First-principles data

PBE+D3(BJ) run on W3SnS6Se2 (space group Pm), +3% biaxial strain in the (001) plane finished: lattice constant a = 6.043 Å, unit cell dimension b = 3.365 Å, length of lattice vector c = 11.99 Å, crystallographic density Dx = 6.950 g/cm³, average nearest-neighbor distance = 2.467 Å, shortest S–neighbor distance in the first coordination shell = 2.387 Å
PBE0@PBE run on LiGaSiO₄ (space group C2/m, no. 12) finished: calculated minimum vertical band gap = 6.160 eV
r²SCAN run on defect chalcopyrite mercury gallium selenide, (001) biaxial strain, ε = +2% finished: volume = 26.6 A^3/atom
r2SCAN+rVV10 run on α-tungsten trioxide (space group P4/ncc, no. 130) finished: ΔEf = -2.28 eV atom⁻¹; vs measured: WO3 (monoclinic, P21/c): formation enthalpy = -842.7 kJ/mol, or -2.184 eV/atom (298 K)
r2SCAN+SOC run on TaWMoS₆, ultrathin sheet finished: D(E) averaged from about 0.2 eV below to about 0.2 eV above EF = 0.252 states/eV per atom
GGA-PBEsol run on KLaHf₂O₆ (space group P4/mmm, no. 123) finished: wavenumber of the lowest-lying optical phonon at the Brillouin zone centre (negative if imaginary) = -59.92 1/cm
r²SCAN run on Pb2HgSe3 (space group P-3m1) finished: volume = 27.3 A^3/atom
rev-vdW-DF2 run on GaAlNSb (space group R3m) finished: lattice constant a = 3.165 Å, length of lattice vector c = 25.46 Å, crystallographic density Dx = 5.243 g/cm³, average nearest-neighbor distance = 2.119 Å
PET-OMAD-S (machine-learned potential) run on TiMo3C4 (space group C2/m), -1% biaxial strain in the (001) plane finished: volume = 9.9 A^3/atom
GGA-PBEsol run on Ge₃Si₁₁ (space group R3m, no. 160), [0001] axis strained uniaxially by -1% finished: lattice constant a = 3.883 Å, length of lattice vector c = 65.71 Å, crystallographic density Dx = 3.059 g/cm³, average nearest-neighbor distance = 2.351 Å, shortest Ge–neighbor distance in the first coordination shell = 2.378 Å, distance from germanium to the furthest atom in its first coordination sphere = 2.430 Å
GGA-PBE run on In₃AlO₆ (space group R3, no. 146), (0001) biaxial strain, ε = +1.2% (remark: doubtful) finished: mh* (harmonic average over directions) = 2.634 mₑ
GGA-PBEsol run on CaIn₂ (space group P6₃/mmc, no. 194), under biaxial strain of +1.5% in the (101̄0) plane, other dimensions fixed finished: average nearest-neighbor distance = 3.024 Å, shortest Ca–neighbor distance in the first coordination shell = 3.231 Å, distance from calcium to the furthest atom in its first coordination sphere = 3.876 Å